Simulation summary

When a Zn atom (bonded to 4 O; 2.13 Å from the defect) at interstitial H (charge -1; as a hydroxyl; nearest metals Zn at 2.1 Å, Ga at 2.3 Å, Ga at 2.5 Å, In at 2.9 Å and In at 3.2 Å) in amorphous InGaZnO4 (cooled at 270 K/ps) is calculated with r2SCAN meta-GGA (remark: such values missed their lab check; a learned potential made the glass; metals trap two of the electrons, and in HSE06 such forms are almost never as stable as charge +1; includes a lasting rearrangement of the glass), the zinc-67 quadrupolar coupling C_Q is 25.9 MHz and the EFG asymmetry parameter η is 0.65.